DFT results

| Compound | Symmetry | Case | Theory | Remark | CBM depth below vacuum [eV] |
|---|---|---|---|---|---|
| As2Se3 | P21/c | sheet, 2 layers | LDA | - | 4.3 |
| InGaAs2 | #156 | (11-20) slab, 8.4 Å thin film | r²SCAN+D3(BJ) | - | 3.9 |
| Si4Ge2As3P3 | - | atomically thin sheet | PBE | doubtful | 3.8 |
| In2Al3PAs4 | Imm2 | (010) surface, 4.1 Å film | PBE | - | 3.4 |
| InAl2AsSb2 | #8 | (010) slab, 4.4 Å thin film | HSE06+D3(BJ) | - | 3.5 |
| Sc2InN3 | #139 | (110) slab, 9.2 Å thin film | LDA | - | 3.3 |
| In2AlP2As | Imm2 | (100) surface, 4.2 Å film | HSE06@PBE | - | 3.3 |
| TiSnSe4 | #11 | atomically thin sheet, thickness 1 layer | r²SCAN+rVV10 | - | 5.4 |
| GaAlAs2 | - | thin (11-20)-oriented layer, approx. thickness: 8 Å, orientation: {110} (parent cubic basis), substitution: Sb for outermost As | PBEsol | - | 4.2 |
| LiZnP | - | thin (110)-oriented layer, thickness of about 8 Å, with substitution of the outermost Li by Cu | PBEsol | - | 4.0 |
| ZrS2 | - | neutral S_Zr defect in a sheet, 36 atoms/cell | r2SCAN | doubtful | 5.0 |
| TlCl | #225 | (001) slab, 13.1 Å thin film | PBE0@PBE | - | 2.0 |